First-principles data

compound  symmetry  theory  remark  ΔE_mix vs. Pm Zn6SSe2Te3 and Pm Mg6SSe2Te3 [meV/atom]
monoclinic Mg3Zn3SSe2Te3  No. 6  r2SCAN+D4  doubtful: it includes the strain energy of another functional's geometry  16.95